Compound & Case & Theory & Remark & Adsorption energy (negative if bound) [eV] \\
\hline
CO-adsorbed α-cristobalite SiO2 (101) surface, 4.9 single silanol groups/nm² & molecular adsorption, coverage 0.61 nm⁻² & ωB97M-V//r2SCAN+rVV10 & the same calculation in r2SCAN+rVV10 missed its lab check & -0.21 \\
RuCp2 adsorbed on Si(111), with one CH3 on each top Si atom & molecular adsorption, coverage 0.87 nm⁻² & rev-vdW-DF2//r2SCAN+rVV10 & not checked against measurements & -0.34 \\
HBr adsorption complex on OH-covered amorphous Al2O3, with 7.2 OH groups/nm² & molecular adsorption, coverage 0.90 nm⁻² & r2SCAN+rVV10 & not checked against measurements; one small patch, and a learned potential made the glass; the surface is metastable, as it has a lower form; at best metastable, as a reacted form is lower in r2SCAN+rVV10 & -0.52 \\
AlCl3 adsorbed on hydroxylated monoclinic HfO2(-111), with 2.3 terminal OH and 2.3 bridging OH per nm² & coverage 0.76 per nm², intact & RPBE-D3//r2SCAN+rVV10 & not checked against measurements; counts from the monomer, though the vapour can be largely dimers & -2.66 \\